DFT results

r2SCAN meta-GGA gives tetragonal CaAu2InGa (P4/nmm, no. 129) an enthalpy of formation of -0.54 eV atom⁻¹.
r2SCAN meta-GGA predicts that trigonal BaMgIrO6 (P312, no. 149) has an enthalpy of formation of -1.63 eV atom⁻¹.
r2SCAN meta-GGA predicts that LaPd8Pt4 (I4/mmm) has an enthalpy of formation of -0.34 eV atom⁻¹.
r2SCAN meta-GGA gives monoclinic NaCa2LaO4 (P2/m, no. 10) an enthalpy of formation of -3.00 eV atom⁻¹.
r²SCAN+rVV10 predicts that rhombohedral Sb3As (R-3m, no. 166) has an enthalpy of formation of 0.07 eV atom⁻¹.
r²SCAN+U predicts that rhombohedral CrSb3(PO4)6 (R3, no. 146) has an enthalpy of formation of -2.21 eV atom⁻¹.
r²SCAN+U+rVV10 predicts that FeTeCl7 (P1) has an enthalpy of formation of -0.85 eV atom⁻¹.
r2SCAN meta-GGA gives Y2NiAs2 (P63/mmc) an enthalpy of formation of -1.42 eV atom⁻¹.